First-principles data

compound; symmetry; system; functional; variation of the optical absorption onset with polarisation [eV]; α(589 nm) [per μm]; theoretical maximum solar cell efficiency for a film 500 nm thick [%]; electronic contribution to the relative permittivity at the independent-particle level
NaHoGe2Te4; Pbam; gap: HSE06, wavelength: 589, thickness: 500; r2SCAN+rVV10 with independent particles and HSE06's gap; 0.64; 23.22; 32.0; 12.83